## ThOs2B2 in Fddd, La substituting for Th, 1 in 6
PBEsol results
density of states within about 0.4 eV of the Fermi level: 0.335 states/eV per atom

## NbMoN₂ in P6̄m2, no. 187, neutral Mo antisite on the Nb site (Mo_Nb), 36-atom supercell
PBEsol results
density of states within about 0.4 eV of the Fermi level: 0.434 states/eV per atom